DFT results

At the DFT-r2SCAN level, KPt2Cu2Sb2 (space group R-3m, no. 166) shows a net magnetic moment μ of 0.00 μB/atom. At the Boltzmann equation in r2SCAN, with Y's mass set to 175 level, LuYAl2O6 (space group Pmc2_1, no. 26) (temperature: 300, grain: 20, mass of: Y, mass: 175.0) shows an average lattice thermal conductivity at 300 K (BTE, r2SCAN) with the atomic mass of one element changed of 10.99 W/m-K, a phonon thermal conductivity κ_ph in the highest-κ direction at 300 K, from the Boltzmann equation with r2SCAN and a modified mass for one element of 11.98 W/m-K, a lattice thermal conductivity along the least conductive direction at 300 K (BTE, r2SCAN, one element's atomic mass modified) of 9.73 W/m-K, a κ_L,max/κ_L,min at 300 K (r²SCAN, BTE, mass of one element modified) of 1.23, an isotopically pure average lattice thermal conductivity at 300 K (r2SCAN, BTE, one element's mass changed) of 11.02 W/m-K and a mean phonon Γ/ω at 300 K (r2SCAN BTE, atomic mass of one species altered) of 1.5 %. At the DFT-r2SCAN level, ilmenite-type potassium metaantimonate shows an ion-clamped dielectric constant of 3.02, a min. optical phonon freq. (Γ point) of 132 cm^-1 and a max. Gamma-point phonon frequency (incl. LO/TO splitting) of 671 cm^-1. According to HSE06+D3, PS (space group C2/m) has a net magnetic moment μ of 0.00 μB/atom. At the r2SCAN+rVV10 level, PdBi4I2 (space group I4/mcm, no. 140) shows a net magnetic moment μ of 0.00 μB/atom. According to phonons alone in PBEsol, at 300 K, ThIrGe (space group P-62m, no. 189) has an electron mean free path at 300 K of 11.9 nm. According to DFT-HSE06, tetragonal perovskite potassium chromium trifluoride has a calculated E_g (direct) of 3.49 eV. According to DFT-HSE06, Na4SrP2 (space group R-3m, no. 166) has a calculated band-gap energy of 1.54 eV.